Within r2SCAN, MnNi4Al [No. 12] is found to have a quadrupole coupling size (Al) of 1.15 MHz and a highest NQR line (Al) of 0.345 MHz. VNiRhZn [No. 99] was studied in r2SCAN, where its quadrupole coupling size (Zn) equals 5.59 MHz and its highest NQR line (Zn) equals 1.68 MHz. Within r2SCAN, Sr3GdRhO6 [No. 167] is found to have a quadrupole coupling size (Gd) of 1100 MHz, a highest NQR line (Gd) of 550 MHz, a field gradient Vzz (Rh) of 3.14 ×10²¹ V/m², a field gradient's asymmetry (Rh) of 0.00, a field gradient Vzz (O) of 8.17 ×10²¹ V/m² and a field gradient's asymmetry (O) of 0.18. Within r²SCAN+rVV10, RbKGe2Br6 [No. 15] is found to have a quadrupole coupling size (K) of 0.773 MHz, a highest NQR line (K) of 0.396 MHz, a field gradient Vzz (Ge) of -7.75 ×10²¹ V/m², a field gradient's asymmetry (Ge) of 0.27, a quadrupole coupling size (Ge) of 36.7 MHz and a highest NQR line (Ge) of 6.08 MHz. Na2InGa3I6 [No. 12] was studied in r²SCAN+rVV10, where its quadrupole coupling size (In) equals 36.1 MHz and its highest NQR line (In) equals 5.89 MHz. NaLiGe2F6 [C2/c] was studied in r2SCAN, where its quadrupole coupling size (Li) equals 0.075 MHz, its highest NQR line (Li) equals 0.042 MHz, its field gradient Vzz (Ge) equals -17.9 ×10²¹ V/m², its field gradient's asymmetry (Ge) equals 0.21, its quadrupole coupling size (Ge) equals 85.0 MHz and its highest NQR line (Ge) equals 14.1 MHz. Within r2SCAN, MgZr2Sn [No. 123] is found to have a quadrupole coupling size (Zr) of 22.1 MHz, a highest NQR line (Zr) of 5.93 MHz, a field gradient Vzz (Sn) of -8.57 ×10²¹ V/m² and a field gradient's asymmetry (Sn) of 0.00. Within r2SCAN, Mg2CrTi3S8 [No. 166] is found to have a quadrupole coupling size (Cr) of 2.90 MHz, a highest NQR line (Cr) of 1.45 MHz, a field gradient Vzz (Ti) of -4.17 ×10²¹ V/m², a field gradient's asymmetry (Ti) of 0.55, a quadrupole coupling size (Ti) of 24.9 MHz and a highest NQR line (Ti) of 5.18 MHz.